Simulation summary

the aqueous cleavage of the Si-F bond of Si(SiH3)3-F (a cluster model of silicon after a halogen's etch) by water (helped by H3PO4), 3 further explicit waters, etchant at 1 mol/L, direct path with no adduct by ωB97M-V/SMD//B3LYP-D4 (remark: this method missed its lab check) -> reactant complex (RC) electronic energy relative to infinitely separated reactants -40.7 kJ mol⁻¹, electronic energy of the transition state relative to the separated reactants (Si-O forms, Si-F breaks and 4 H transfers) 17.2 kJ/mol, E_el(product complex) − E_el(separated reactants) -16.6 kJ mol⁻¹